Calculations on AlGa3Sb2As2 (P3m1) (at 4 GPa) with r2SCAN+D3(BJ) yield a cell volume per atom of 24.2 A^3/atom. Calculations on HfW2N (Cmmm) with HSE06 (remark: without LO-TO splitting) yield a highest Γ-point phonon frequency of 602 1/cm. With WC, we obtain for BaLaPt2Bi2 (P-3m1) (remark: doubtful: it includes the strain energy of another functional's geometry) a formation energy of -0.86 eV/atom. Calculations on Sc2YGaN4 (R3m) with PET-OMat-S (machine-learned potential) yield a GH of 73.48 GPa, an E_VRH of 193.9 GPa, an elastic tensor component C11 of 331.3 GPa, an elastic tensor component C12 of 124.2 GPa, an elastic tensor component C13 of 84.43 GPa and an elastic tensor component C33 of 361.4 GPa.